Simulation summary

Formula	Space group	Theory	Remark	Energy of mixing from NbRh3 and HfRh3 in the Pm-3m structure [meV/atom]
HfNb₃Rh₁₂	No. 229	TM	doubtful: it includes the strain energy of another functional's geometry	-9.282